| crystal | symmetry | system | method | remark | result |
|---|---|---|---|---|---|
| molybdenum | Im-3m | cleavage fracture on a (100) plane decorated with Si_Mo substitutional defects, 2.52 Si per nm² or 1 per 4 primitive cells of the plane, neutral cell, cut between atomic planes 1.58 Å apart | r²SCAN | this method missed its lab check; r2SCAN probably overstates the clean faces' magnetism | E_seg per Si atom (bulk → relaxed cleavage surface, negative values weaken cohesion) -1.33 eV; relative change in relaxed work of separation with respect to the pure crystal -7.9 % |
| titanium mononitride | Fm-3m | cleavage fracture on a (100) plane decorated with Si_N substitutional defects, 2.79 Si per nm² or 1 per 4 primitive cells of the plane, neutral cell, cut between atomic planes 2.12 Å apart, with Ti and N outermost on both sides | PBEsol on rescaled r²SCAN geometries | not checked against measurements | E_seg per Si atom (bulk → relaxed cleavage surface, negative values weaken cohesion) -3.99 eV; relative change in relaxed work of separation with respect to the pure crystal -60.8 %; Griffith work of fracture after relaxation (both fracture surfaces together) 1.168 J/m² |
| copper | Fm-3m | cleavage fracture on a (100) plane decorated with Si_Cu substitutional defects, 3.92 Si per nm² or 1 per 4 primitive cells of the plane, neutral cell, cut between atomic planes 1.79 Å apart | RPBE on rescaled r²SCAN geometries | the same calculation in r2SCAN missed its lab check | E_seg per Si atom (bulk → relaxed cleavage surface, negative values weaken cohesion) -0.16 eV; relative change in relaxed work of separation with respect to the pure crystal -3.7 % |